DFT results

Crystal & Space group & Method & Debye temperature (elastic) [K] \\
\hline
Mg2HgZnS4 & P-4m2, #115 & PBEsol & 260.1 \\
InBPAs & Pmm2, #25 & PET-OMat-S (machine-learned potential) & 281.5 \\
Mo2B3 & Imm2, #44 & PBEsol & 820.7 \\
CsCdP & P63/mmc & PBEsol+D3(BJ) & 224.0 \\